DFT results

At the TASK level, V_O near the a-Al2O3/a-InGa3Zn2O8 interface (interface 1, depth 0.7 Å into a-Al2O3, 3 aluminum neighbors) (remark: one site in one model; one charge is only metastable; a lower structure may be missing; the same calculation in HSE06 missed its lab check) shows a thermodynamic transition level ε(+2/+1) relative to the valence band maximum of amorphous InGa3Zn2O8 of 3.72 eV and a thermodynamic transition level ε(+2/0) relative to the valence band maximum of amorphous InGa3Zn2O8 of 3.24 eV. At the HISS level, V_O near the a-HfO2/a-InGa3Zn2O8 interface (a-InGa3Zn2O8 side of interface 1, d = 1.4 Å) (remark: one site in one model; one charge is only metastable; includes a wider rearrangement of the stack; a lower structure may be missing; the same calculation in HSE06 missed its lab check) shows a thermodynamic transition level ε(+2/+1) relative to the valence band maximum of amorphous InGa3Zn2O8 of 4.90 eV.